Simulation summary

ordered zinc blende GaInAs2, As-vacancy-assisted migration of As-site S, 2+ charge state / r2SCAN (remark: The search reached its limit of time before it had tried every likely hop, so a lower path is likelier than usual; The guest and the vacancy have formal charges of one sign, so they may repel, and be kept together only by the definition; this method missed its lab check) / migration barrier (along [0 1 0]): 2.32 eV
HfSiO4, H migration by the interstitial mechanism, zircon-type, charge -1 / RPA+ on r²SCAN's orbitals (remark: this method missed its lab check) / migration barrier (in all three dimensions): 0.36 eV